At the ωB97M-V//ωB97X-D3(BJ) level, gaseous PtF2 (name: platinum difluoride) (remark: the singlet is spin-contaminated, so the true gap is probably about twice this) shows a singlet energy relative to the triplet (without ZPE) of 0.37 eV. According to r2SCAN + a Boltzmann size-effect model, D8m W<sub>5</sub>Si<sub>3</sub> ((101) top surface, current along [11-1], single crystal with fully diffuse surfaces) (remark: not checked against measurements; its bulk resistivity comes from a calculation that missed its lab check) has an electrical resistivity as a 5 nm thin film at 295 K of 60.5 uOhm cm, an electrical resistivity as a 10 nm thin film at 295 K of 52.9 uOhm cm and an electrical resistivity as a 20 nm thin film at 295 K of 49.2 uOhm cm. According to HSE06 ΔSCF on r2SCAN+rVV10 geometries, a C atom (bonded to 2 H and 2 C; one of 2 alike) of intact adsorbed trimethyl(pyrrolidino)silane on dehydrated a-SiO<sub>2</sub> (strained, exposed Si sites, 1.4 free OH nm⁻²) (coverage 0.69 per nm²) (remark: not checked against measurements; one small patch, and a learned potential made the glass; the surface is metastable, as it has a lower form) has a core-level C 1s binding-energy shift (relative to C bonded to 2 H and 2 C in gaseous SiMe3(NC4H8)) of 0.34 eV. At the ωB97M-V//ωB97X-D3(BJ) level, the gas-phase dissociative ionization e⁻ + Zn(OtBu) → Zn + OtBu⁺ (rearranged) + 2 e⁻ (remark: not checked against measurements; unsure, as CCSD(T) disagrees) shows a 0 K thermochemical limit for the reaction of 7.04 eV. At the r2SCAN level, diffusion of the pair of substitutional Si and a vacancy on Ti sites along the Σ5 (210)[001] symmetric tilt grain boundary in rock-salt TiN (remark: not checked against measurements) shows a ΔE<sub>m</sub> ([1-20]) of 3.36 eV. According to r2SCAN+rVV10, one Ne atom in porous carbon-doped oxide (SiCOH) with a methyl-to-silicon ratio of 2:3 (Si<sub>27</sub>C<sub>18</sub>O<sub>45</sub>H<sub>54</sub> supercell) (at one cell's bottleneck, centred 2.89 Å from the nearest atom of the undisturbed glass, closest contact Ne to H 2.91 Å, at the transition state) (remark: the glass is a bond-switching model; a lower path may be missing; the top is approximate, as no saddle converged) has a Bader effective charge of neon of -0.01 e, a maximum host-atom displacement of 0.11 Å and an E<sub>strain</sub> (glass) of 0.00 eV. At the CCSD(T)//ωB97X-D3(BJ) level, the electron-induced heterolytic cleavage InHBr<sub>2</sub> → InHBr⁺ + Br⁻ in the gas phase (remark: not checked against measurements) shows a 0 K thermochemical limit for the reaction of 7.39 eV. At the PBEsol + Boltzmann transport with a constant mean free path level, D0c AlPt<sub>3</sub> (r2SCAN structure) (remark: not checked against measurements; the lattice has imaginary phonons at 295 K in one or more functionals) shows a transverse orbital magnetoresistance Δρ/ρ at Bλ = 100 T nm (averaged over three axes) of 1.4 %, a transverse orbital magnetoresistance Δρ/ρ at Bλ = 1000 T nm (averaged over three axes) of 31 %, a longitudinal orbital magnetoresistance Δρ/ρ at Bℓ = 100 T nm, averaged over three axes of 0.74 % and a longitudinal orbital magnetoresistance Δρ/ρ at Bℓ = 1000 T nm, averaged over three axes of 18 %. According to LAK on r2SCAN geometries, an H atom (of a hydroxyl; nearest O at 0.977 and 1.92 Å; its O has Zn at 2.09 Å (which has 4 O), In at 2.28 Å (6 O), In at 2.52 Å (6 O)) at interstitial H (charge +1; as a hydroxyl; nearest metals Zn at 2.4 Å, Zn at 2.6 Å, In at 2.7 Å, Ga at 3.0 Å and In at 3.0 Å) in amorphous InGaZnO<sub>4</sub> quenched at 270 K/ps (remark: such values missed their lab check, which had only other elements; a learned potential made the glass; includes a lasting rearrangement of the glass) has a ²H NMR quadrupolar coupling parameter C_Q of 0.260 MHz and an EFG asymmetry parameter η of 0.07. According to r2SCAN+rVV10, the reaction CuI* + Cl* → Cu vacancy + CuClI(g) at a top Cu atom (originally bonded to 4 Cl) on (001) CuCl<sub>2</sub> surface (1.67 nm² cell) (remark: not checked against measurements; a lower magnetic state may exist) has an energy cost of releasing the etch product from the surface into the gas phase of 3.33 eV. According to scalar-relativistic CCSD(T), an isolated Se⁰–Nb⁰ atom pair (lowest electronic state found, head-on collision, by centre-of-mass energy) (remark: not checked against measurements) has a distance of closest approach r<sub>0</sub> at E = 3000 eV of 0.4482 Å. According to transition-state theory with Eckart tunneling on ωB97M-V//ωB97X-D3(BJ), the gas-phase protolysis PtCl2(CO)2 + HI → PtClI(CO)2 + HCl (remark: this method missed its lab check on rates) has a log10 of the high-pressure-limit rate constant (cm³ molecule⁻¹ s⁻¹) at 100 °C of -21.6, a log10 of the high-pressure-limit rate constant (cm³ molecule⁻¹ s⁻¹) at 200 °C of -19.8, a log10 of the high-pressure-limit rate constant (cm³ molecule⁻¹ s⁻¹) at 300 °C of -18.7 and a log10 of the high-pressure-limit rate constant (cm³ molecule⁻¹ s⁻¹) at 400 °C of -17.8.